{"compound": "gas-phase addition reaction of WOCl₄ with SiH₂Cl₂ giving W(SiH₂ClO)Cl₅", "method": "ωB97X-D3(BJ)", "reaction entropy change ΔS at 298 K and a pressure of 1 bar [J/(mol K)]": -159.9, "ΣZPE(products) − ΣZPE(reactants) [kJ/mol]": 3.6}
{"compound": "gas-phase ligand-exchange reaction WCl₆ + SiH₂Cl₂ → WHCl₅ + SiHCl₃", "method": "ωB97X-D3(BJ)", "reaction entropy change ΔS at 298 K and a pressure of 1 bar [J/(mol K)]": 27.9, "ΣZPE(products) − ΣZPE(reactants) [kJ/mol]": 3.1}
{"compound": "gas-phase reaction Hf(CH3O)(MeCp)2(CH3) + HOSiH2OSiH2OH → Hf(OSiH2OSiH2OH)(CH3O)(MeCp)(CH3) + MeCpH", "system": "second reactant: a molecular model of a pair of neighbouring silanols; surface modeled: silica; MeCpH: 1-methylcyclopentadiene", "method": "ωB97X-D3(BJ)", "remark": "the new group bends back onto the metal, which a surface may not allow", "reaction entropy change ΔS at 298 K and a pressure of 1 bar [J/(mol K)]": -5.6, "ΣZPE(products) − ΣZPE(reactants) [kJ/mol]": -2.3}
{"compound": "the gas-phase reaction Si(CH3)3(NHSi(CH3)3) + Si(NH2)4 → Si(CH3)3(NHSi(NH2)3) + Si(CH3)3(NH2)", "system": "second reactant: a molecular model of an amino group; surface modeled: silicon nitride", "method": "ωB97X-D3(BJ)", "reaction entropy change ΔS at 298 K and a pressure of 1 bar [J/(mol K)]": 22.5, "ΣZPE(products) − ΣZPE(reactants) [kJ/mol]": -1.1}
{"compound": "gas-phase reaction C6H5NH2 + Si(OCH3)(OSiH3)3 → CH3OH + Si(OSiH3)3(NHC6H5)", "system": "second reactant: a molecular model of a methoxy group; surface modeled: silica", "method": "ωB97X-D3(BJ)", "reaction entropy change ΔS at 298 K and a pressure of 1 bar [J/(mol K)]": -32.0, "ΣZPE(products) − ΣZPE(reactants) [kJ/mol]": -1.0}
{"compound": "gas-phase addition reaction of WO₂Cl₂ with CH₄ giving W(CH₃O)(OH)Cl₂", "method": "ωB97X-D3(BJ)", "reaction entropy change ΔS at 298 K and a pressure of 1 bar [J/(mol K)]": -97.8, "ΣZPE(products) − ΣZPE(reactants) [kJ/mol]": 9.7}
{"compound": "the gas-phase reaction C6H5NH2 + Si(OH)3(Si(OH)3) → SiH(OH)3 + Si(OH)3(NHC6H5)", "system": "second reactant: a molecular model of an oxygen vacancy, which is an Si-Si bond; surface modeled: silica", "method": "ωB97X-D3(BJ)", "reaction entropy change ΔS at 298 K and a pressure of 1 bar [J/(mol K)]": 5.4, "ΣZPE(products) − ΣZPE(reactants) [kJ/mol]": -5.2}
{"compound": "gas-phase protolysis Ru(C2H5)Cp(CO)2 + H2O2 → Ru(OOH)Cp(CO)2 + C2H6", "method": "ωB97X-D3(BJ)", "reaction entropy change ΔS at 298 K and a pressure of 1 bar [J/(mol K)]": -4.1, "ΣZPE(products) − ΣZPE(reactants) [kJ/mol]": -2.4}
{"compound": "gas-phase reaction RuCp2 + Si(OH)4 → Ru(OSi(OH)3)Cp + CpH", "system": "second reactant: a molecular model of a silanol, in a model with no Si-H; surface modeled: silica", "method": "ωB97X-D3(BJ)", "remark": "the new group bends back onto the metal, which a surface may not allow", "reaction entropy change ΔS at 298 K and a pressure of 1 bar [J/(mol K)]": 35.0, "ΣZPE(products) − ΣZPE(reactants) [kJ/mol]": -2.7}
{"compound": "gas-phase silylation WH2Cp2 + SiH4 → WH(SiH3)Cp2 + H2", "method": "ωB97X-D3(BJ)", "reaction entropy change ΔS at 298 K and a pressure of 1 bar [J/(mol K)]": -23.9, "ΣZPE(products) − ΣZPE(reactants) [kJ/mol]": -8.7}
{"compound": "gas-phase ligand-exchange reaction RhCl(PF₃)₂ + BH₃ → RhH(PF₃)₂ + BH₂Cl", "method": "ωB97X-D3(BJ)", "reaction entropy change ΔS at 298 K and a pressure of 1 bar [J/(mol K)]": 19.2, "ΣZPE(products) − ΣZPE(reactants) [kJ/mol]": 0.5}
{"compound": "the gas-phase protolysis TiF4 + CH3OH → Ti(CH3O)F3 + HF", "method": "ωB97X-D3(BJ)", "reaction entropy change ΔS at 298 K and a pressure of 1 bar [J/(mol K)]": 7.1, "ΣZPE(products) − ΣZPE(reactants) [kJ/mol]": -7.0}